crystal, system, theory, remark, result
a-InGaZnO₄ cooled at a rate of 3 × 10¹² K/s, "O atom (neighbours Zn at 1.95 Å (which has 4 O), In at 2.07 Å (5 O), In at 2.08 Å (4 O); 2.57 Å from the defect) at an O vacancy holding two H (charge 0; as two H on metals; the missing O was bonded to 2 In, 1 Ga and 1 Zn; nearest metals Ga at 1.7 Å, Zn at 2.0 Å, In at 2.2 Å, In at 2.6 Å and Zn at 3.3 Å)", r2SCAN ΔSCF, not checked against measurements; a learned potential made the glass, O 1s binding energy relative to the average for oxygen in the defect-free film 0.08 eV
B4 ZnO, "Au substituting for Zn (Au_Zn), charge +1, atom: O with 3 Zn at 2.00 to 2.08 Å and 1 Au at 2.06 Å, 2.1 Å from the defect", r2SCAN ΔSCF, such values missed their lab check, "O 1s binding energy shift with respect to the pristine bulk 0.77 eV; O 1s BE shift due to initial-state effects, relative to the perfect lattice 1.29 eV; final-state term of the O 1s CLS (referenced to the defect-free bulk) -0.52 eV"